Compound; Symmetry; Functional; Volume per atom [Å3/atom]
InGaAl4P2As4; C2/m; GFN1-xTB (tight binding); 17.2
ZnGeTe; P3m1; HSE06; 23.0